[optB88-vdW] Hf₃Te₂ in I4/mmm, no. 139, +2.25% uniaxial deformation along [100], cell otherwise fixed: density of states N(E) averaged over approximately E_F ± 0.2 eV = 0.480 states/eV per atom
[SOGGA11] Ta₅Cu in C2/m, no. 12, at the lattice parameters of Mo₅Cu: density of states N(E) averaged over approximately E_F ± 0.2 eV = 0.832 states/eV per atom
[BEEF-vdW] SnMoS₂Se₂ in Pm, no. 6, 4 GPa: density of states N(E) averaged over approximately E_F ± 0.2 eV = 0.389 states/eV per atom
[HISS] Pd₂BiTe in P6̄m2, no. 187, uniaxial [11̄00] strain of -1.2%: density of states N(E) averaged over approximately E_F ± 0.2 eV = 0.361 states/eV per atom, average Fermi velocity = 6.982 10⁵ m/s, elastic strain energy = 0.475 meV/atom, tension-positive uniaxial stress = -0.629 GPa
[MS-PBEl] Pt3Al4 in R-3m: density of states N(E) averaged over approximately E_F ± 0.2 eV = 0.359 states/eV per atom
[GGA-PBEsol] Ta2P3 in C2/m, on the lattice of W2P3: density of states N(E) averaged over approximately E_F ± 0.2 eV = 0.448 states/eV per atom
[GGA-PBEsol] VWB4 in Pmmm: density of states N(E) averaged over approximately E_F ± 0.2 eV = 0.444 states/eV per atom, modulus of rigidity (Hill average) = 196.7 GPa, VRH Young's modulus = 490.3 GPa, Poisson's ratio (Voigt–Reuss–Hill average) = 0.247, longitudinal sound velocity v_l (polycrystalline) = 7.894 km s⁻¹, transverse acoustic velocity v_T in polycrystalline form = 4.578 km s⁻¹
[GGA-PBEsol] delta-TaNi₃, uniaxial [100] strain of -1%: density of states N(E) averaged over approximately E_F ± 0.2 eV = 0.614 states/eV per atom, elastic strain energy = 1.224 meV/atom, tension-positive uniaxial stress = -3.208 GPa